{"compound": "In₂Ga₃AlP₄Sb₂", "space_group": "Cm, No. 8", "method": "DFT-LDA", "remark": "doubtful: it includes the strain energy of another functional's geometry", "ΔE_mix vs. Cm In₅AlP₄Sb₂ and Cm Ga₅AlP₄Sb₂ [meV atom⁻¹]": 7.931}